Computed values

## gas-phase dissociative ionization e⁻ + Zn(OMe) → Zn + OCH3⁺ (rearranged) + 2 e⁻
PBE0-D3(BJ)//ωB97X-D3(BJ) results
remark: not checked against measurements
thermochemical threshold at 0 K: 8.45 eV

## gas-phase dissociative electron attachment e⁻ + AlH2(NHMe) → AlH2⁻ + NHMe
PBE0-D3(BJ)//ωB97X-D3(BJ) results
remark: not checked against measurements
thermochemical threshold at 0 K: 3.12 eV

## the gas-phase dissociative electron attachment e⁻ + Ru(dmpd) → Ru⁻ + dmpd, dmpd: 2,4-dimethylpentadienyl
r2SCAN-D4//ωB97X-D3(BJ) results
remark: not checked against measurements; an atom's spin-orbit lowering may be too small
thermochemical threshold at 0 K: 2.15 eV

## the gas-phase dissociative electron attachment e⁻ + WBr6 → WBr5 + Br⁻
B2GP-PLYP-D3(BJ)//ωB97X-D3(BJ) results
remark: not checked against measurements
thermochemical threshold at 0 K: -1.54 eV

## gas-phase dissociative ionization e⁻ + AlMe3(NH3) → AlMe2(NH3)⁺ + CH3 + 2 e⁻
r2SCAN-D4//ωB97X-D3(BJ) results
remark: not checked against measurements
thermochemical threshold at 0 K: 8.38 eV

## Sb⁻ + SH channel in DEA to Sb(SH) in the gas phase
r2SCAN-D4//ωB97X-D3(BJ) results
remark: not checked against measurements
thermochemical threshold at 0 K: 1.36 eV

## gas-phase ion-pair formation e⁻ + Si2 → Si⁺ + Si⁻ + e⁻, parent molecule: disilicon
B2GP-PLYP-D3(BJ)//ωB97X-D3(BJ) results
remark: not checked against measurements
thermochemical threshold at 0 K: 9.95 eV

## the gas-phase dissociative electron attachment e⁻ + Mo(acac)2 → Mo(acac) + acac⁻, acac: acetylacetonato
ωB97M-V//ωB97X-D3(BJ) results
remark: not checked against measurements; a ground state's spin is unsure
thermochemical threshold at 0 K: 2.77 eV

## gas-phase electron-impact dissociative ionization e + SnF3(NH2) → SnF3⁺ + NH2 + 2e
PBE0-D3(BJ)//ωB97X-D3(BJ) results
remark: not checked against measurements
thermochemical threshold at 0 K: 13.15 eV

## gas-phase dissociative ionization e⁻ + GaCl(NMe2) → GaCl⁺ + NMe2 + 2 e⁻
r2SCAN-D4//ωB97X-D3(BJ) results
remark: not checked against measurements
thermochemical threshold at 0 K: 10.67 eV

## gas-phase dissociative ionization e⁻ + SiMe3(OEt) → SiMe3⁺ + OEt + 2 e⁻
B2GP-PLYP-D3(BJ)//ωB97X-D3(BJ) results
remark: not checked against measurements; a structure keeps a stray imaginary mode
thermochemical threshold at 0 K: 11.19 eV

## gas-phase EI fragmentation pathway AsOBr + e⁻ → AsBr + O⁺ + 2e⁻
CCSD(T)//ωB97X-D3(BJ) results
remark: not checked against measurements
thermochemical threshold at 0 K: 18.66 eV

## gas-phase EI fragmentation pathway MgH(NH2) + e⁻ → Mg(NH2) + H⁺ + 2e⁻
ωB97M-V//ωB97X-D3(BJ) results
remark: not checked against measurements
thermochemical threshold at 0 K: 16.56 eV

## gas-phase ion-pair formation e⁻ + WPhF5 → WPhF4⁺ + F⁻ + e⁻
ωB97M-V//ωB97X-D3(BJ) results
remark: not checked against measurements
thermochemical threshold at 0 K: 8.66 eV

## gas-phase ion-pair formation e⁻ + SnCl(OEt) → Sn(OEt)⁺ + Cl⁻ + e⁻
r2SCAN-D4//ωB97X-D3(BJ) results
remark: not checked against measurements
thermochemical threshold at 0 K: 7.04 eV

## the gas-phase ion-pair formation e⁻ + LaOF → LaF⁺ + O⁻ + e⁻
PBE0-D3(BJ)//ωB97X-D3(BJ) results
remark: not checked against measurements
thermochemical threshold at 0 K: 11.36 eV